- MnFe₃Co (I4mm, no. 107): GGA-PBEsol formation energy per atom 0.03 eV per atom
- ordered Ge₀.₅Sn₀.₅O₂ (C2, no. 5): GGA-PBEsol mean atomic volume 19.1 Å^3/atom
- Nd2CuO4 (I4/mmm): HSE06 hybrid DFT (remark: doubtful) net magnetic moment μ 0.71 μB/atom
- AlAg (Pmma, no. 51): HSE06 hybrid DFT (remark: doubtful) mean carrier speed at the Fermi energy 8.976 10⁵ m/s
- AgAlS₂ (P4₂/m, no. 84): GGA-PBEsol average electron effective mass 1.17 m_e
- Al₂TeSe₂ (P1, no. 1): r2SCAN meta-GGA average electron effective mass 0.40 m_e
- Mn₂FePd₆ (Fmmm, no. 69), +3% shear deformation between [100] and [010]: GGA-PBEsol (remark: not the ground state) average nearest-neighbour interatomic distance 2.588 Å, shortest center-to-vertex distance in the Mn coordination polyhedron 2.590 Å, longest center-to-vertex distance in the Mn coordination polyhedron 2.805 Å
- YGaSe₃ (Pnma, no. 62): r2SCAN meta-GGA (remark: doubtful) average electron effective mass 0.37 m_e